Within PBEsol ΔSCF on r2SCAN+rVV10 geometries, a C atom (in C11H20O2; bonded to 4 C; C-C 1.53 to 1.57 Å) of reacted 2,2,6,6-tetramethyl-3,5-heptanedione (enol) (inserted into a surface Si-N bond) on amorphous Si3N4 with 4.3 NH2 and 4.3 NH per nm² (coverage 0.43 per nm²) (remark: not checked against measurements; one small patch, and a learned potential made the glass; the surface is metastable, as it has a lower form; other products may be lower) is found to have a core-level C 1s binding-energy shift (relative to C bonded to 4 C in gaseous Hthd, 1.53, 1.53, 1.54 and 1.54 Å from its heavy neighbours) of -1.70 eV.
Within RPBE//r2SCAN+rVV10, the removal of one surface atom as GeF2(g) on (2×1)-reconstructed Ge(100) carrying one H on every dimer atom and 1.6 adsorbed HF/nm² (1.28 nm² slab cell) (remark: not checked against measurements; a rebuilt layer, which a real surface needn't reach; an upper bound) is found to have a lowest removal energy found among the sites, with any ligands supplied by the surface of 1.18 eV.
Within r2SCAN+rVV10, the etch step *W + *OH + HBr(g) → *W-Br + H2O(g) (HBr turning OH into H2O; once the site has reacted with 1 HBr) on m-WO3(001), clean surface (1.08 nm² slab cell) (remark: not checked against measurements; other bonds change too) is found to have a ΔE_rxn (separated reactants → separated products, most favourable site found) of 0.25 eV.
Within TASK on r2SCAN+rVV10 geometries, a ferroelectric o-phase (Pca21) Hf0.5Zr0.5O2 (001) layer between two grounded Ta-terminated TaC (111) contacts (cation-ordered monodomain film of 8 cation layers, rocksalt TaC electrodes strained to the film lattice, sharp interfaces, P relative to cubic fluorite) (remark: not checked against measurements) is found to have an internal electric field along the film normal (positive along the polarization) of 4.6 MV/cm.
Within r2SCAN ΔSCF, a Zn atom (neighbours O at 1.93, 2.00 and 2.01 Å; H at 1.64 Å; nearest metal Zn at 2.93 Å; 1.64 Å from the defect) at an O vacancy holding one H (charge +1; as H on metal; the missing O was bonded to 4 Zn; nearest metals Zn at 1.8 Å, Zn at 2.1 Å, Zn at 2.7 Å, Zn at 2.8 Å and Ga at 3.5 Å) in amorphous In-Ga-Zn oxide (In:Ga:Zn = 1:3:6) (remark: not checked against measurements; a learned potential made the glass; without the cell's charged background, about 0.2 eV higher per unit of positive charge) is found to have a Zn 2p XPS binding energy shift vs. the mean over Zn atoms in the defect-free film of 0.28 eV.
The complex formed by fluorine replacing oxygen and yttrium replacing zirconium in ordered Hf0.5Zr0.5O2 (#7) (polar orthorhombic phase, Hf and Zr in alternate (001) planes, charge +1, spin 1/2, on the O site with 1 Hf and 2 Zr at a mean 2.11 Å, about C1 symmetry, nucleus: Hf with 7 O at 2.09 to 2.24 Å, 2.12 Å from the atom with the most spin) was studied in r2SCAN on HSE06 geometries (remark: a lower, rearranged state exists), where its Voronoi spin population of the atom equals -0.011 electrons.
The band of the O-H stretch of weakly hydrogen-bonded OH bonded to Si (the lower in wavenumber of 2 such; 3 modes per cell) at the reacting site before the step O-H* + Hf(OMe)4 → O-Hf(OMe)3* + MeOH on SiO2(101) (α-cristobalite, 4.9 single silanols/nm²) (1.6 nm² per periodic cell) was studied in r2SCAN+rVV10, where its average bond length for the stretching mode equals 0.968 Å, its bond-projected interatomic force constant in Cartesian coordinates equals 47.1 eV/Å² and its hydrogen-to-oxygen distance in the hydrogen bond equals 2.30 Å.
Ga on Si's site near the interface of SiO2 on the polar faces of Al0.25Ga0.75N (2.0 Å into the amorphous SiO2 from interface 2, the N face, (000-1), of Al0.25Ga0.75N against SiO2, at a site bonded to 1 N + 3 O) was studied in HISS (remark: one site in one model; not converged with the cell's size; a broken-symmetry spin state; the same calculation in HSE06 missed its lab check), where its effective correlation energy U for defect charge q = 0 equals 1.45 eV.
Within RPBE, an individual Pt atom on the (110) surface of Ag (remark: the same calculation in r2SCAN+rVV10 missed its lab check on metal adatoms; the adatom is metastable, as it's lower once it enters or rearranges the surface) is found to have an E_b of the adatom relative to the free atom (negative = bound) of -4.003 eV.
An In atom (bonded to 6 O at 2.12 to 2.32 Å) in amorphous InZnO_x (In/Zn = 5/1) (pristine, quenched model 5) was studied in r2SCAN with semicore states (remark: such values missed their lab check, which had only other elements; a learned potential made the glass), where its ¹¹⁵In NMR quadrupolar coupling parameter C_Q equals -158 MHz.
Tungsten replacing gallium in monoclinic gallium oxide (charge +1, spin 1, on the Ga site with 6 O at a mean 2.00 Å, about C1 symmetry, nucleus: Ga with 4 O at 1.82 to 1.87 Å, 3.36 Å from the atom with the most spin) was studied in HSE06 (remark: the isotropic part lacks core polarization), where its ⁶⁹Ga A-tensor eigenvalue of least magnitude equals 37.6 MHz, its middle principal value of A(⁶⁹Ga) by magnitude equals 38.0 MHz and its principal value of A(⁶⁹Ga) with the greatest magnitude equals 42.7 MHz.
an unsupported (101) nanosheet comprising 6 cationic layers of t-ZrO2 (P42/nmc) (indices referred to a 3.6 × 3.6 × 5.2 Å cell, clean surfaces, 1 Be substituting for Zr and 1 O vacancy per 45 Å² surface cell, dopants in the second cation layer from the surface) was studied in r2SCAN+rVV10 (remark: not checked against measurements; the doped film is only metastable; the k-mesh can miss a band edge), where its ionisation potential of the dopant-side surface equals 6.24 eV, its IP (far surface) equals 7.15 eV, its χ (dopant-side surface) equals 2.00 eV, its electron affinity of the far surface equals 2.92 eV and its computed E_g (counting any surface states) equals 4.2 eV.
Nitrogen replacing oxygen in HfO2 (hafnium oxide) (#29) (charge +2, at a 3-fold site of O, C1 symmetry, local vibrational mode: the only one, mainly a stretch of O-N) was studied in r²SCAN (remark: its lab check passed, but had no case like this), where its Δω_harm (¹⁴N → ¹⁵N at the defect N) equals -17.1 cm⁻¹ and its harmonic isotopic shift on replacing ¹⁶O with ¹⁸O at a site 1.41 Å from the defect's N equals -23.8 cm⁻¹.
Within DD-RSH-CAM + a hydrogenic model with r2SCAN's band mass, magnesium replacing gallium in ordered Ga0.5Al0.5Sb (#115) (chemically ordered alloy) (remark: spin-orbit coupling matters here, and is left out; this method missed its lab check) is found to have an ε(0/-) − E_v of 0.02 eV and an E_c − ε(0/-) of 1.14 eV.
Bismuth diffusing by the vacancy mechanism in TiSi (titanium monosilicide) (#62) (substituting for Si, with an Si vacancy partner, cell setting b < c < a) was studied in PBEsol on r2SCAN geometries (remark: the same calculation in r2SCAN missed its lab check; an upper bound), where its activation energy for diffusion with a frozen-in vacancy concentration equals 2.54 eV.
Within TASK on r2SCAN+rVV10 geometries, a wurtzite Al0.67Sc0.33N(0001) film sandwiched between Ti-terminated TiN(111) electrodes under short-circuit conditions (8 cation planes thick, ordered alloy with zigzag chains of the rarer cation, rock-salt TiN strained to fit the film, abrupt single-domain model, with Sc in place of all the outermost cations at its top interface, at the top electrode) (remark: the same calculation in r2SCAN+rVV10 missed its lab check; the electrode is strained by up to 5.6%; carriers spilled into the film in r2SCAN+rVV10, so barriers and fields reflect a pinned band edge, not the interface; includes any change in the interface's bonding) is found to have a ferroelectric modulation of the electron barrier height (polarisation away from minus towards the electrode) of -2.43 eV.
Within LAK with a full core hole on r2SCAN geometries, an O atom (of a hydroxyl; neighbours Zn at 2.09 Å (which has 4 O), In at 2.28 Å (6 O), In at 2.52 Å (6 O); H at 0.977 Å; 0.98 Å from the defect) at interstitial H (charge +1; as a hydroxyl; nearest metals Zn at 2.4 Å, Zn at 2.6 Å, In at 2.7 Å, Ga at 3.0 Å and In at 3.0 Å) in amorphous InGaZnO4 cooled from the melt at 270 K/ps (spectrum broadened by 1 eV, photon energies calibrated using the experimental ZnO peak) (remark: such values missed their lab check; a learned potential made the glass; includes a lasting rearrangement of the glass) is found to have an oxygen K-edge XAS onset (0.25 Mb cross-section threshold) of 532.76 eV, an E_centroid (O K-edge XAS, 528–548 eV) of 538.93 eV, an oxygen K-edge absorption peak energy (1st of 3 peaks) of 535.8 eV, a position of the 2nd of 3 oxygen K-edge absorption peaks of 538.8 eV and an energy of the 3rd of 3 peaks in the O K-edge XAS spectrum of 544.9 eV.
Within PBEsol at r2SCAN's lattice, Al on Y's site next to F on O's site in cubic Y2O3 (Ia-3) (charge -1, C1 symmetry, local vibrational mode: the highest of 2) (remark: its lab check passed, but had no case like this; the structure may be metastable in r2SCAN) is found to have a harmonic vibrational frequency of 626 cm⁻¹.
Pca21-phase Hf0.5Zr0.5O2 with strontium on 3.12% of its cation sites, 1.56% of its O sites vacant to compensate and a further 3.12% vacant without compensation (zero stress, single Zr16Hf15SrO61 SQS, single domain, axis 1 ∥ long axis, axis 3 ∥ P (fluorite reference)) was studied in r²SCAN (remark: not checked against measurements), where its elastic stiffness C11 equals 339 GPa, its elastic stiffness C22 equals 374 GPa, its elastic stiffness C33 equals 366 GPa, its elastic stiffness C23 equals 125 GPa, its elastic stiffness C13 equals 107 GPa and its elastic stiffness C12 equals 135 GPa.
Within r²SCAN, carbon replacing oxygen in ZnO (zinc oxide) (total magnetic moment 0 μB for q = +6 and 1 μB for q = +5, metastable configuration at q = +6) (remark: one charge is never the lowest (negative U); an unsure charge correction; one vibration describes it poorly; one charge would lose its carrier to a band; such values missed their lab check) is found to have an electron–phonon coupling strength (Huang–Rhys factor) in charge state +6, from the geometry of charge state +5 of 75, an effective harmonic phonon energy of the q = +6 potential energy curve in the +6/+5 configuration coordinate diagram of 16 meV and an effective harmonic phonon energy of the q = +5 potential energy curve in the +6/+5 configuration coordinate diagram of 14 meV.
Within r2SCAN+rVV10, the reaction Cd* + pyridine(g) → Cd(py)* (py = pyridine) at a top Cd atom (originally bonded to 7 F) on CdF2(111) (1.50 nm² slab cell) (remark: not checked against measurements) is found to have a reaction energy of the ligand's uptake of -1.07 eV.
An O atom (bonded to 3 Ga at 1.84 to 1.88 Å) (the lower in coupling of 2 such) in amorphous InGaO_x (In/Ga = 1/5) (pristine, quenched model 6) was studied in r2SCAN with semicore states (remark: such values missed their lab check; a learned potential made the glass), where its nuclear quadrupole coupling constant C_Q of ¹⁷O equals 5.46 MHz.
Within transition-state theory on r2SCAN+rVV10, the reaction Ti-O + H2 → Ti-H + H-O of one molecule with one Ti-O bond in amorphous SrTiO3 (at one 1.74 Å bond picked as typical, with the attacked Ti bonded to 5 O, and the leaving O to 1 Ti and 3 Sr at angles of 111°, 127° and 142° to the bond) (remark: not checked against measurements; a learned potential made the glass; other bonds change too; the search is unsure in glasses with a metal; reducing the cations instead may be far more favourable; includes the molecule's move from another atom, where it may react more easily; the attacked bond doesn't fully break; no tunnelling or back reaction) is found to have a log10 of the first-order rate constant in s⁻¹ at 400 °C for a molecule adjacent to the bond of 5.3 and a log10 of the first-order rate constant in s⁻¹ at 900 °C for a molecule adjacent to the bond of 8.4.
Within LAK on r2SCAN geometries, a Ga atom (bonded to 4 O at 1.82 to 1.88 Å) (the lower in coupling of 2 such) in amorphous GaZnO_x (Ga/Zn = 1/1) (pristine, quenched model 3) (remark: such values missed their lab check; a learned potential made the glass; the sign means little, as η is near 1) is found to have a C_Q(⁷¹Ga) of -12.2 MHz.